DFT results

SrYNiO4 (#107) by r2SCAN+U -> plasma energy ħω_p 2.05 eV, rms band velocity at the Fermi level 3.96 ×10⁵ m/s, product of resistivity and mean free path 48.6 ×10⁻¹⁶ Ω m², ωp,min 0.82 eV, maximum plasma energy ħω_p 2.45 eV, resistivity scaling figure of merit ρλ for the best axis 34.6 ×10⁻¹⁶ Ω m²
FrAuS (#63) by r2SCAN+rVV10 -> EFG Vzz (Fr) -24.0 ×10²¹ V/m², quadrupole asymmetry parameter for francium 0.64, EFG Vzz (S) -12.1 ×10²¹ V/m², quadrupole asymmetry parameter for sulfur 0.28, abs(CQ) for S 20.3 MHz, highest pure quadrupole resonance frequency of sulfur 10.3 MHz